{"formula": "CuGa5Se8", "sg": "P-42m", "xc": "r2SCAN", "electron eff. mass (ab plane) [m0]": 0.16, "electron effective mass along c [m0]": 0.18}
{"formula": "Li2MgZrTe4", "sg": "P2/m", "xc": "r²SCAN+rVV10", "electron effective mass me* along the b direction [m0]": 0.14, "[101]-direction electron mass [m0]": 0.57, "[10−1]-direction electron mass [m0]": 4.8}
{"formula": "Ag2Cr2O7", "sg": "P-1", "xc": "r2SCAN", "electron effective mass me* at 19° to [11−1] [m0]": 3.7, "electron effective mass me* at 16° to [101] [m0]": 4.0, "electron effective mass me* at 15° to [1−1−1] [m0]": 7.1}
{"formula": "Mn3Si2Se6", "sg": "P-31c", "xc": "r2SCAN", "electron eff. mass (ab plane) [m0]": 0.73, "electron effective mass along c [m0]": 7.0}
{"formula": "K2Tl2Se2S", "sg": "C2/m", "xc": "r²SCAN+rVV10", "me* (6° from a*) [m0]": 0.11, "electron effective mass me* along the b direction [m0]": 0.27, "electron effective mass in a direction tilted 6 degrees from the c axis [m0]": 2.0}
{"formula": "C2H8BrN", "sg": "C2/c", "xc": "r²SCAN+rVV10", "electron effective mass in a direction tilted 17 degrees from the c axis [m0]": 0.88, "me* (17° from a*) [m0]": 1.1, "electron effective mass me* along the b direction [m0]": 1.3}
{"formula": "Na4BiNp3S8", "sg": "R-3m", "xc": "r2SCAN", "electron eff. mass (ab plane) [m0]": 0.77, "electron effective mass along c [m0]": 1.0}
{"formula": "LiAsBr4", "sg": "C2/c", "xc": "r²SCAN+rVV10", "electron effective mass in a direction tilted 3 degrees from the perpendicular to the ab plane [m0]": 1.1, "effective mass mn* for electrons 3° away from the a axis [m0]": 4.2, "electron effective mass me* along the b direction [m0]": 4.3}